Simulation summary

We ran HSE06-D3(BJ) on r²SCAN+rVV10 geometries on a MgCl2-on-HfS2 parallel bilayer in AbC CaB stacking (sites lettered from the bottom, anions in capitals) (sites lettered from the bottom, anions in capitals, strained to a common lattice) (remark: not checked against measurements; sensitive to the layer spacing, which this method didn't relax) and found that its energy relative to AbC AbC stacking is 76.60 meV per unit cell.
We ran CCSD(T)//ωB97X-D3(BJ) on the gas-phase dissociative electron attachment e⁻ + V(iPr)Cl3 → V(iPr)Cl2⁻ (rearranged) + Cl (remark: not checked against measurements; a large triples correction) and found that its thermochemical threshold energy at 0 K is 1.66 eV.
We ran PBEsol on r²SCAN geometries on cobalt at the aluminum position (Co_Al) in PtAl2 (platinum dialuminide) [Fm-3m] (remark: not checked against measurements) and found that its solution energy (against bulk Co and bulk Al) is 1.85 eV.
When Sn substituting for Au at the Σ9 (221)[1-10] symmetric tilt grain boundary in fcc Au (one Sn atom per 0.51 nm² of boundary, pulled along its normal at 0 K with the lateral lattice held, 76-site bicrystal 5.8 Å across at its narrowest with boundaries 13 Å apart, strain counted from the clean bicrystal's length) is calculated with DFT (r2SCAN), the distance between the Au-Au neighbours that the load stretches most (at the highest stress) is 3.69 Å, the radius of the largest void, to the nearest nucleus (at the highest stress) is 2.4 Å and the largest lateral slip between neighbouring atoms (at the highest stress) is 0.4 Å.
When a tin–copper defect pair (Sn_Hf–Cu_i) in monoclinic hafnium(IV) oxide [P2_1/c] (in its lowest form at each charge) is calculated with DFT (r2SCAN) (remark: not checked against measurements), the relaxation volume (charge +2, Fermi level at the valence band top) is 7.1 Å³ and the relaxation volume (charge +2, Fermi level at the conduction band bottom) is 8.8 Å³.
When an O atom (bonded to 4 In; 3.96 Å from the defect) at an O vacancy holding two H (charge +2; as one H on metal and a hydroxyl; the missing O was bonded to 3 In; nearest metals In at 2.2 Å, In at 2.3 Å, In at 2.4 Å, In at 3.2 Å and In at 3.2 Å) in amorphous In2O3 is calculated with DFT (r2SCAN) (remark: such values missed their lab check; a learned potential made the glass), the quadrupole coupling C_Q of ¹⁷O is -1.59 MHz and the field-gradient asymmetry η is 0.20.
We ran rev-vdW-DF2//r²SCAN+rVV10 on the etch step (*O)SiF3 + FNO(g) → *ONO + SiF4(g) (FNO breaking the last Si-O back bond; once the site has reacted with 2 HF) on a-SiO2 surface at a coverage of 4.1 F nm⁻² (at the Si that starts bonded to F at 1.56, F at 1.57, F at 1.57 and O at 1.60 Å, whose 1.60 Å bond breaks, 1.45 nm² cell) (remark: r2SCAN+rVV10 missed its lab check on barriers; a better way to the gas may need less; a lower path may exist; one patch of a glass that a learned potential made; one site of one small amorphous model; the surface is metastable, as it has a lower form) and found that its overall barrier (largest rise from any state to a later one, desorption included) is 0.60 eV.
We ran hybrid DFT (HSE06) on titanium at the boron position (Ti_B) in c-boron monoarsenide (in its lowest form at each charge) (remark: not checked against measurements) and found that its lowest principal value of the elastic dipole (positive if it expands the crystal) (charge 0) is 17.7 eV, its middle principal value of the elastic dipole (positive if it expands the crystal) (charge 0) is 17.7 eV and its highest principal value of the elastic dipole (positive if it expands the crystal) (charge 0) is 21.5 eV.